DFT results

rhombohedral MgAg6Zn6 [R-3], (13-41) facet | RPBE | RPBE molecular adsorption energy of O2 -1.33 eV
Cu4O3 [I41/amd], (112) surface | RPBE | RPBE molecular adsorption energy of O2 -0.64 eV